DFT results

With PBEsol, we obtain for Co6TaHfSc4 (I4/mmm) an elastic stiffness constant C13 of 89.85 GPa, an elastic stiffness constant C33 of 214.9 GPa, an elastic stiffness constant C44 of 59.02 GPa, a largest on-site spin moment of 0.594 μ_B, a polycrystalline Poisson's ratio ν (Hill average) of 0.305 and a longitudinal sound velocity vl (polycrystalline) of 5.128 km/s.